DFT results

We ran AM05 on a (001) film of WMo2Si6 (t_film ≈ 10 Å, surface ∥ parent {100}_tet, Nb replacing the outermost Mo) and found that its density of states within about 0.2 eV of the Fermi level is 0.458 states/eV per atom.